DFT results

tetragonal (P42/nmc) ZrO2 with N on 3.12% of the anion sites and compensating vacancies on 1.56% of the O sites (clamped to the polar phase's (111) plane at +2% biaxial strain, in its own lowest orientation, Zr32O61N2 cell) was studied in r2SCAN+rVV10 (remark: the tetragonal cell is distorted, and is tetragonal only on average), where its effective coordination number of Zr equals 6.4, its mean bond length of Zr equals 2.150 Å, its effective coordination number of O equals 3.3, its mean bond length of O equals 2.151 Å, its effective coordination number of N equals 3.9 and its mean bond length of N equals 2.184 Å.

anatase TiO2:Zr (1 Zr_Ti per 8 f.u.) (pseudomorphic (001) layer, equibiaxial strain -2%, crystal symmetry P1) was studied in r2SCAN+rVV10 (remark: not checked against measurements), where its effective coordination number of Zr equals 5.9, its largest displacement of Zr from its ideal site equals 0.00 Å and its largest displacement of O from its ideal site equals 0.20 Å.

antipolar ZrO2, orthorhombic, SG 61 (Pbca) (εxx = εyy = +3% referred to the polar phase's (001) plane, this phase's own lowest-energy orientation) was studied in r2SCAN+rVV10, where its effective coordination number of Zr equals 6.8, its mean bond length of Zr equals 2.170 Å, its effective coordination number of O equals 3.4 and its mean bond length of O equals 2.167 Å.

Within r2SCAN+rVV10, perovskite SrTiO3 with 1 Ti replaced by Zr in a supercell of 4 formula units (pseudomorphic (111) layer, equibiaxial strain 0%, crystal symmetry P1) (remark: not checked against measurements; for one orientation of the dopants) is found to have an effective coordination number of Zr of 6, a largest displacement of Zr from its ideal site of 0.03 Å, a mean bond length of Ti of 1.949 Å, a shortest bond of Ti of 1.855 Å, an effective coordination number of Ti of 5.7 and a largest displacement of Ti from its ideal site of 0.13 Å.

antipolar orthorhombic (Pbca) HfO2 with Zr on 25% of the cation sites, with the dopants filling adjacent cation planes in turn, normal to the polar phase's a axis (stress-free, Hf24Zr8O64 cell) was studied in r2SCAN+rVV10, where its effective coordination number of Zr equals 6.8, its mean bond length of Zr equals 2.148 Å, its effective coordination number of Hf equals 6.9, its mean bond length of Hf equals 2.135 Å, its effective coordination number of O equals 3.5 and its mean bond length of O equals 2.136 Å.

Within r2SCAN+rVV10, tetragonal (P42/nmc) ZrO2 with N on 1.56% of the anion sites and F on 1.56% of the anion sites (variable-cell relaxation to zero stress, Zr32O62NF supercell) is found to have an effective coordination number of Zr of 6.7, a mean bond length of Zr of 2.156 Å, an effective coordination number of O of 3.3, a mean bond length of O of 2.156 Å, an effective coordination number of N of 3.8 and a mean bond length of N of 2.114 Å.

wurtzite Al0.75Sc0.25N with 2.08% Ca and 2.08% Zr on the cation sublattice (unstressed, disorder represented by a single Al34Sc12ZrCaN48 quasirandom cell) was studied in r2SCAN+rVV10, where its effective coordination number of Zr equals 4.0, its mean bond length of Zr equals 2.075 Å, its effective coordination number of N equals 3.8 and its mean bond length of N equals 1.937 Å.

Within r2SCAN+rVV10, tetragonal (P42/nmc) ZrO2 with N on 3.12% of the anion sites and H on 3.12% of the anion sites (variable-cell relaxation to zero stress, Zr32O60N2H2 supercell) is found to have an effective coordination number of Zr of 6.8, a mean bond length of Zr of 2.158 Å, an effective coordination number of O of 3.4, a mean bond length of O of 2.159 Å, an effective coordination number of H of 3.1 and a mean bond length of H of 2.156 Å.